DFT results

Formula; Space group; Theory; Remark; Compression modulus [GPa]
FeCo2Zn; No. 225; GGA-PBEsol; -; 206
In3GaAs2Sb2; No. 25; PET-OMat-S (machine-learned potential); -; 44
Sc2YAlN4; No. 8; PET-OMAD-S+D3(BJ) (machine-learned potential); -; 193
Pt5Ni4Co; No. 123; EAM (force field); -; 218
Hg5ZnS2Te4; No. 8; Stillinger-Weber (force field); -; 52
ZrMo2Mn; No. 216; PET-OMat-S (machine-learned potential); -; 177
VMoP2; P63/mmc; PET-OMat-S (machine-learned potential); -; 184
PbSi4O9; No. 5; HSE; -; 146
ScBi2Se4; No. 166; GFN1-xTB (tight binding); doubtful: it relaxed to a cell whose proportions differ from the given one's by over 8%; 41
HfTi3P2; I4mm; HSE; -; 167
Ba3GeO; Pm-3m; HSE; -; 41
Fe2Pt6CuAg; No. 8; EAM (force field); -; 226
MgCrMn2B4; Pmmm; SevenNet-l3i5 (machine-learned potential); -; 197
Mg2TiHg; No. 123; r²SCAN; -; 75
InGa2AlAs4; P-42m; GGA-PBEsol; -; 66
SnSiMn6Ge4; No. 191; MACE-MPA-0 (machine-learned potential); -; 96